Computed values

compound & system & theory & remark & stable charge with the Fermi level at the VBM of amorphous Al2O3 [e] \\
\hline
V_O near the a-Al$_{2}$O$_{3}$/a-SiO$_{2}$ interface & within non-crystalline Al$_{2}$O$_{3}$, 0.5 Å from interface no. 2 & HISS & one site in one model; shallow levels aren't counted; includes a wider rearrangement of the stack; a lower structure may be missing & 2 \\